First-principles data

Within DFT-r2SCAN, an O atom (bonded to 2 Ga and 2 Zn; 3.83 Å from the defect) at an O vacancy holding one H (charge +1; as H on metal; the missing O was bonded to 2 In and 2 Zn; nearest metals In at 2.0 Å, Zn at 2.2 Å, In at 2.2 Å, Zn at 2.3 Å and Ga at 3.4 Å) in InGaZnO₄ in a low-density amorphous state at 5.24 g/cm³ (remark: such values missed their lab check; a learned potential made the glass; the sign means little, as η is near 1) is found to have an oxygen-17 quadrupolar coupling C_Q of 3.02 MHz and a ηQ of 0.97.